First-principles data

Within DFT-PBEsol, the C_Si× defect (next to 1 C) in trigonal C1 Ge2 Si3 [P3m1, trigonal] (periodic cell with 24 atoms) is found to have an electronic DOS in a window of about ±0.4 eV centered on the Fermi energy of 0.145 states/eV per atom. Within DFT-PBE, the (010) face of orthorhombic Ge1 O4 Si1 [P21212, orthorhombic] (film 7.0 angstroms in thickness) is found to have a mean nearest-neighbour distance of 1.721 Å, a film thickness measured between the outermost atomic centers of 6.583 Å and a minimum atomic pair distance r_min of 1.641 Å. ZrGe5N8 [R-3m] was studied in DFT (LDA), where its lattice parameter a equals 5.916 Å and its lattice parameter c equals 14.45 Å. Within DFT-HSE06, monoclinic Pt1 S4 Sn1 [P2/m, monoclinic] is found to have a theoretical widest gap in the density of states around EF of 1.346 eV and a theoretical ε(lowest unoccupied) − ε(highest occupied) of 1.346 eV.